DFT results

Ni2Fe3P6TeO24 (space group R3, rhombohedral) by HSE06 => theoretical VBM–CBM gap 1.35 eV
LaY4Se5 (space group R-3m, rhombohedral) by r2SCAN => nearest-neighbour Y–Se distance 2.86 Å, nearest-neighbour La–Se distance 3.04 Å
Gd4CoI5 (space group P-1, triclinic) by r2SCAN+rVV10 => g(EF) 0.13 per eV per atom
SrCaMg2Sn2 (space group P-3m1, trigonal) by r2SCAN => average QTAIM charge of Sr 1.38 e, average QTAIM charge of Ca 1.29 e, average QTAIM charge of Mg 1.39 e, average QTAIM charge of Sn -2.72 e
AmCl4 (space group P-1) by r2SCAN+rVV10 => Am spin moment magnitude (with SOC) 5.56 μ_B, total spin moment (SOC included) 5.84 μB per formula unit
BaV4O9 (space group P2/c, monoclinic) by r2SCAN+U => stiffness coefficient c44 66.2 GPa, stiffness coefficient c55 49.6 GPa, stiffness coefficient c66 55.2 GPa, stiffness coefficient c15 -22.7 GPa, stiffness coefficient c25 -24.8 GPa, stiffness coefficient c35 -24.9 GPa
YSc4O (space group Cmcm, orthorhombic) by r2SCAN => shear modulus μ 42.6 GPa, tensile modulus 106 GPa, Poisson ratio 0.24, ρ 3.75 g/cm^3, bulk modulus 65.2 GPa, universal anisotropy 0.76
VS3 (space group P21/m, monoclinic) by r2SCAN+rVV10 => EFG Vzz (V) 7.65 ×10²¹ V/m², asymmetry parameter η of the V EFG tensor 0.01, magnitude of the V quadrupole coupling constant 9.62 MHz, highest ν_NQR(V) 2.06 MHz
HgNiPaSe3 (space group P-1) by r2SCAN => average nickel spin moment with its induced spin polarisation included 0.74 μ_B
Sr5Sn3F (space group I4/mcm, tetragonal) by r2SCAN => stiffness coefficient c11 66.8 GPa, stiffness coefficient c12 17.4 GPa, stiffness coefficient c13 22.6 GPa, stiffness coefficient c33 51.1 GPa, stiffness coefficient c44 27.4 GPa, stiffness coefficient c66 25.9 GPa
Sc12Cu6In (space group Im-3, cubic) by r2SCAN => lightness (L*) 81, CIE a* -3, b* 8, CIELAB chroma C* 9
Ti2PtGa (space group P4/mmm, tetragonal) by r2SCAN => unscreened Drude plasma energy 4.60 eV, unscreened plasma energy (minimum over polarisation directions) 3.60 eV, lowest bulk plasmon energy 15.11 eV, −ε′/ε″ (633 nm) 0.11, opaque-surface solar absorptance α_sol 40 %, visible light transmittance of a 10 nm film 28 %
Zr2FeCo3 (space group R-3m) by r2SCAN => average QTAIM charge of Zr 1.39 e, average QTAIM charge of Fe -0.41 e, average QTAIM charge of Co -0.79 e
CaNi2Al3 (space group P6/mmm, hexagonal) by r2SCAN => Fermi-level DOS projected onto Ca 3d orbitals (per eV per Ca atom) 0.39, Fermi-level DOS projected onto Ni 3d orbitals (per eV per Ni atom) 0.37, Fermi-level DOS projected onto Al 3p orbitals (per eV per Al atom) 0.34
La6Sb4O12Se3 (space group Fd-3m, cubic) by r2SCAN => electron DOS mass mde 1.1 m0, electron effective density of states (Nc) at 300 K 3.1e+19 cm^-3, CB1–CB2 separation 0.00 eV, hole eff. mass 0.37 m0, density of states effective mass of holes 0.34 m0, effective density of states for holes at T = 300 K 5e+18 cm^-3
MnAl2(PO4)2(OH)2·8H2O (space group P-1) by r2SCAN+U => stiffness coefficient c44 21.1 GPa, stiffness coefficient c55 29.9 GPa, stiffness coefficient c66 39.2 GPa, stiffness coefficient c14 2.5 GPa, stiffness coefficient c15 -4.3 GPa, stiffness coefficient c16 6.0 GPa
Ti3TeS8 (space group R-3m) by r2SCAN+rVV10 => electron band mass 0.74 m0
Ag3AuIn3O8 (space group P-1, triclinic) by r2SCAN => B/G 3.88, compressional wave velocity 4.27 km/s, transverse acoustic velocity 1.87 km/s, mean sound speed 2.11 km/s, Debye temperature θD 252 K, amorphous limit of the lattice thermal conductivity 0.71 W/(m·K)
Mg6NiSn (space group P42cm), 119Sn Mössbauer spectrum by r2SCAN => Sn IS vs. CaSnO3 or SnO2 1.83 mm/s, ΔEQ(Sn) 0.60 mm/s, EFG Vzz (Sn) -6.48 ×10²¹ V/m², asymmetry parameter η of the Sn EFG tensor 0.86
Na3Pr2TbTe6 (space group C2/m, monoclinic) by HSE06 (remark: 4f levels left out) => theoretical VBM–CBM gap 1.72 eV
Sr2AgZn3Sn4 (space group P-4m2) by r2SCAN => average QTAIM charge of Sr 1.41 e, average QTAIM charge of Ag -0.44 e, average QTAIM charge of Zn -0.14 e, average QTAIM charge of Sn -0.49 e
Mg3Rh2Pd (space group Cmmm, orthorhombic) by r2SCAN => EFG Vzz (Rh) -0.98 ×10²¹ V/m², asymmetry parameter η of the Rh EFG tensor 0.07, EFG Vzz (Pd) 2.66 ×10²¹ V/m², asymmetry parameter η of the Pd EFG tensor 0.23, magnitude of the Pd quadrupole coupling constant 42.5 MHz, highest ν_NQR(Pd) 12.6 MHz
Y3SbS6 (space group Cmc21) by r2SCAN => bulk modulus 56.4 GPa
CuAu4Zn5 (space group P4/mmm) by r2SCAN => reflectivity for light of wavelength 450 nm 62 %, reflectivity for light of wavelength 550 nm 63 %, reflectivity for light of wavelength 633 nm 75 %, reflectivity for light of wavelength 650 nm 79 %